{"formula": "PbNiOsO6", "sg": "P312", "xc": "hybrid DFT (HSE06)", "size of the largest magnetic moment inside any nickel atomic sphere [μ_B]": 1.67}
{"formula": "urusovite CuAlO(AsO4)", "xc": "hybrid DFT (HSE06)", "size of the largest magnetic moment inside any copper atomic sphere [μ_B]": 0.78}